optB88-vdW on rev-vdW-DF2 geometries predicts that an ordered monolayer of the alkyne C12H5F17 (R-C≡CH → RCC* + ½ H2, R = 1H,1H,2H,2H-perfluorodecyl) on unmodified nickel (111) (2.4 molecules/nm², 1 per cell) (remark: not checked against measurements; uncertain by about 0.2 μB) has a change in the ferromagnetic slab's spin moment on coating of -1.4 μB per molecule.